Simulation summary

Within r2SCAN+rVV10, the reaction 1/2 I2(g) → I(surface) on I/Cu(110) with 11.2 I atoms nm⁻² adsorbed on the originally clean surface (periodic surface cell, 0.72 nm² in area) (remark: this method missed its lab check; a rebuilt layer, which a real surface needn't reach) is found to have a coverage-averaged reaction energy, 0 → this coverage of -1.40 eV and an average ΔE of reaction over the coverage range from 8.4 per nm² to the present coverage of -0.42 eV. Within ωB97M-V//r2SCAN+rVV10, an inhibitor layer of (tert-butyl)(dimethylamino)dimethylsilane (bound by SiMe2(tBu)(NMe2) + H* → SiC6H15* + C2H7N) on methylated amorphous SiO2 with 2.8 × 10¹⁴ Si-CH3/cm² and 1.4 × 10¹⁴ OH/cm² (SiOCH model) (1.45 nm² of surface per supercell) (remark: r2SCAN+rVV10 missed its lab check on layers' densities and losses; one more molecule would fit; one patch of a glass that a learned potential made; the slab may have a lower form) is found to have an areal density at saturation (limit: no sites left, or further molecules bound more than 0.6 eV less strongly than the first) of 0.7 molecules per nm². layered hexagonal Al0.67Sc0.33N (layers constrained to be planar) co-doped with 2.08% Ti on the cation sublattice and 2.08% C on the anion sublattice (σ = 0, single SQS configuration, Al31Sc16TiCN47) was studied in LDA (remark: not checked against measurements), where its cell length a equals 3.413 Å and its c-axis lattice constant equals 4.235 Å. A Zn atom (neighbours O at 1.87, 2.06 and 2.09 Å; H at 1.61 Å; nearest metal Zn at 2.70 Å; 1.61 Å from the defect) at interstitial H (charge -1; as H on metal; nearest metals Zn at 1.6 Å, Zn at 1.9 Å, Zn at 2.1 Å, Zn at 2.3 Å and Zn at 3.0 Å) in non-crystalline In–Ga–Zn oxide with [In]:[Ga]:[Zn] = 2:1:3 was studied in r2SCAN (remark: such values missed their lab check; a learned potential made the glass; usually not the lowest form at this charge; the sign means little, as η is near 1), where its ⁶⁷Zn quadrupole coupling C_Q (eQV_zz/h) equals 37.9 MHz and its EFG asymmetry parameter η equals 0.87. Within LAK on r2SCAN geometries, GaN (P63mc) with Sn on 6.25% of the Ga sites (2.7×10²¹ cm⁻³) (periodic array of neutral dopants, at the undoped r2SCAN lattice, no spin-orbit coupling) (remark: the same calculation in HSE06 missed its lab check) is found to have a free-carrier optical mass for light polarised along c (rigid-band host, equal electron concentration) of 0.583 m0 and an optical effective mass perpendicular to the c axis (undoped host, rigid bands, same electron concentration) of 0.649 m0. Within transition-state theory on HSE06-D3(BJ)//r2SCAN+rVV10, the reaction [C7H5O2]* + Ru(tmm)(CO)3 → [C7H5O2]Ru(tmm)(CO)2* + CO (Ru(tmm)(CO)3 = tricarbonyl(trimethylenemethane)ruthenium) at a full inhibitor layer of benzoic acid (bound by PhCOOH + NH2* → C7H5O2* + NH3; 4.3 per nm²) on amorphous Si3N4 with surface densities of 4.3 NH2 and 4.3 NH per nm² (in-plane cell area 1.16 nm², pressure of the gas 10 Pa) (remark: not checked against measurements; from a constrained structure, not a true saddle; its edge-sharing tetrahedra may be unusually reactive; one patch of a glass that a learned potential made; the final products' energy is unknown; the slab has a lower form; with estimated vibrations) is found to have a common logarithm of the net per-site reaction rate in s⁻¹ at 150 °C, competition from other reactions ignored of -62.6, a common logarithm of the net per-site reaction rate in s⁻¹ at 250 °C, competition from other reactions ignored of -50.7 and a common logarithm of the net per-site reaction rate in s⁻¹ at 350 °C, competition from other reactions ignored of -42.5. Within PBEsol on r2SCAN+rVV10 geometries, rutile TiO2 with 1 Lu for Ti and 1 interstitial H in 8 formula units (lowest arrangement found, stress-free, space group P1, the ideal rutile cell's axes a ≤ b) (remark: not checked against measurements) is found to have an average Born effective charge of Ti along the a axis of 5.70 e, an average Ti Born charge Z* parallel to b of 5.82 e, a mean cc component of the Born effective charge tensor of Ti of 6.78 e, an average Born effective charge of Lu along the a axis of 4.13 e, an average Lu Born charge Z* parallel to b of 4.30 e and a mean cc component of the Born effective charge tensor of Lu of 4.95 e. Ni_Al at the (111) APB in ScAl3 (Pm-3m, no. 221) (fault vector 1/2[1-10]) was studied in r2SCAN (VASP), where its Bader charge of Ni at the site nearest the fault plane equals -1.2 e, its minimum Ni–Al separation for the site nearest the fault plane equals 2.702 Å, its off-center displacement of Ni at the site closest to the fault plane equals 0.08 Å, its Bader charge of Ni far from the fault equals -1.1 e, its smallest nickel–aluminum separation well away from the fault equals 2.765 Å and its off-site shift Δr(Ni) at a site remote from the fault equals 0.01 Å. Within optB88-vdW//rev-vdW-DF2, CNH2 adsorbed on Si-terminated Mo5Si3(110) (remark: the same calculation in rev-vdW-DF2 missed its lab check) is found to have a formation energy relative to CH4(g), NH3(g) and H2(g) of 0.85 eV. MoF adsorbed on Mo(110) was studied in optB88-vdW//rev-vdW-DF2 (remark: the same calculation in rev-vdW-DF2 missed its lab check), where its ΔEf (vs. Mo(s), HF(g), H2(g)) equals -0.49 eV. Within r2SCAN+rVV10, ZrCl4/a-InGaZnO4 with 6.9 surface OH groups per nm² (undissociated, 0.86 molecules/nm²) (remark: not checked against measurements; one small patch, and a learned potential made the glass; the surface is metastable, as it has a lower form; a bond of the surface opens) is found to have an electronic adsorption energy ΔE_ads, exothermic negative of -2.94 eV. Within r2SCAN+rVV10//rev-vdW-DF2, the reaction NiCp(NO)(g) + 2/3 Si3H8(g) → NiSi2(s) + 1/3 CpH(g) + 2/3 C2H2(g) + HCN(g) + CO(g) + 3 H2(g) (remark: this method missed its lab check, putting depositions too far uphill) is found to have a ΔEel for the reaction of 0.23 eV, a ΔG_rxn (200 °C, each gas at 1 bar) of -2.78 eV, a ΔG_rxn (300 °C, each gas at 1 bar) of -3.33 eV and a ΔG_rxn (400 °C, each gas at 1 bar) of -3.89 eV. an isolated pair of neutral Cd and I atoms (lowest electronic state found, relative to the separate atoms) was studied in scalar-relativistic Hartree-Fock (remark: not checked against measurements), where its energy relative to the separated atoms at R = 0.35 Å equals 9370.0 eV, its energy relative to the separated atoms at R = 0.4 Å equals 6532.4 eV, its energy relative to the separated atoms at R = 0.45 Å equals 4750.6 eV, its energy relative to the separated atoms at R = 0.5 Å equals 3536.0 eV, its energy relative to the separated atoms at R = 0.6 Å equals 2012.3 eV and its energy relative to the separated atoms at R = 0.7 Å equals 1177.1 eV. Within r2SCAN on HSE06 geometries, Se on Si's site next to a vacancy of Si in diamond cubic Si (Fd-3m) (charge +1, spin 1/2, about Cs symmetry, nucleus: Si with 4 Si at 2.35 to 2.36 Å, 5.89 Å from the atom with the most spin) is found to have a Voronoi spin population of the atom of 0.015 electrons. Within r2SCAN, an ordered alloy with As substituting for 1 of 8 N atoms in AlN (P6_3mc, no. 186) (WZ structure, P3m1 Al8N7As cell, charge state q = 0, (10-10)[-12-10] shear loading, other σij = 0) is found to have a strain energy at 17.5% shear strain of 100.6 meV per atom, a strain energy at 19.2% shear strain of 117.0 meV per atom, a strain energy at 21% shear strain of 133.3 meV per atom, a strain energy at 24.5% shear strain of 166.0 meV per atom and a strain energy at 28% shear strain of 199.0 meV per atom. wurtzite AlN with Sc on 25% of the cation sites ((0001) film at +2% biaxial strain, one quasi-random Al36Sc12N48 cell) was studied in r2SCAN (remark: not checked against measurements), where its stiffened longitudinal acoustic velocity along c equals 9.02 km s⁻¹. An O atom (bonded to 1 In, 1 Ga and 2 Zn; 2.78 Å from the defect) at an O vacancy holding one H (charge -1; as H on metal; the missing O was bonded to 3 Ga; nearest metals Ga at 1.4 Å, Zn at 2.0 Å, Ga at 2.3 Å, Zn at 3.0 Å and Ga at 3.2 Å) in non-crystalline In–Ga–Zn oxide with [In]:[Ga]:[Zn] = 1:2:1 was studied in LAK on r2SCAN geometries (remark: such values missed their lab check; a learned potential made the glass; metals trap two of the electrons, and in HSE06 such forms are almost never as stable as charge +1), where its ¹⁷O C_Q equals -3.08 MHz. Within optB88-vdW//r2SCAN+rVV10, the reaction MoOF4 → MoOF3* + F* at a full inhibitor layer of butanethiol (bound by BuSH → C4H9S* + ½ H2; 5.6 per nm²) on clean TiN(100) (1.78 nm² of surface per supercell) (remark: not checked against measurements; other bonds change too; the inhibitors move aside, over an unknown barrier; the reference layer relaxed to a lower form; the top may be a constrained point on the way into the layer) is found to have an apparent activation energy relative to the separated reactants of 0.59 eV and a ΔETS, inhibited minus uninhibited surface, each at its best site of 4.14 eV. Within PBE0-D3(BJ)//ωB97X-D3(BJ), the electron-impact fragmentation of TeBr(NH2) gas into the positive ion TeBr⁺ and the negative ion NH2⁻ (remark: not checked against measurements) is found to have a thermochemical reaction threshold ΔE(0 K) of 10.37 eV. MoCl5 adsorbed on a full inhibitor layer of (dimethylamino)trimethylsilane (bound by SiMe3(NMe2) → SiC3H9* + C2H6N*; 1.3 per nm²), less one molecule per cell, on bare C54-TiSi2(001) (1.57 nm² cell) was studied in optB88-vdW//r2SCAN+rVV10 (remark: not checked against measurements; the inhibitors move aside, over an unknown barrier; the slab has a lower form), where its ΔE_ads for the molecularly adsorbed state (negative = stable) equals -7.24 eV. A N(Ge) center in Ge (1×10²⁰ cm⁻³ of defects in the -1 charge state, neglecting phonon-carrier scattering) was studied in HSE06 (partly with r2SCAN force constants) + T-matrix and Boltzmann transport (remark: the same calculation in r2SCAN missed its lab check on dopants that give free carriers; from a small supercell, whose images affect the defect strongly; the force constants are rough), where its phonon thermal conductivity degradation (T = 300 K) equals 32 % and its thermal resistivity increment ΔW (300 K) equals 7.0 m K/kW. Within PBEsol on rescaled r2SCAN geometries, N bound to the Ti vacancy in Al3Ti (I4/mmm, no. 139) (N coordinated by 4 Al and 1 Ti, vacancy formation energy included, N from NH3 releasing H2, removed Ti referenced to elemental Ti) (remark: not checked against measurements) is found to have a solution energy without ZPE correction of 2.73 eV and an impurity solution energy after r2SCAN zero-point correction of 2.30 eV. solid Al(C13H35N3Si3)Cl (C13H35N3Si3 has SMILES C[Si](C)(C)[N-]CCN(CC[N-][Si](C)(C)C)[Si](C)(C)C) (P21/c phase, molecular solid, 4 formula units in each primitive cell) was studied in rev-vdW-DF2, where its mean r(Al–Cl) equals 2.177 Å, its mean r(Al–N) equals 1.892 Å, its shortest intermolecular Cl···H distance equals 2.72 Å, its shortest intermolecular hydrogen–hydrogen contact distance equals 2.12 Å and its shortest intermolecular Si···H distance equals 3.17 Å. Within r2SCAN+rVV10, a freestanding (111)-oriented Hf0.5Zr0.5O2 thin film 4 cation layers thick, cut from the ferroelectric orthorhombic Pca2_1 phase (polar axis: c, ordering: alternate Hf/Zr planes, supercell: 1×2, O²⁻ transferred from negative to positive face: 1 per 91 Å²) (remark: not checked against measurements) is found to have an average net cation charge from Bader analysis in cation layer 1, counted from the face with positive bound charge of 2.63 e, an average net cation charge from Bader analysis in cation layer 2, counted from the face with positive bound charge of 2.66 e, an average net cation charge from Bader analysis in cation layer 3, counted from the face with positive bound charge of 2.68 e and an average net cation charge from Bader analysis in cation layer 4, counted from the face with positive bound charge of 2.64 e.